At the optB88-vdW//rev-vdW-DF2 level, CCHCHO(ads) on Ir(111) (remark: the same calculation in rev-vdW-DF2 missed its lab check) shows a formation energy (against CH4(g), H2O(g) and H2(g)) of 3.12 eV.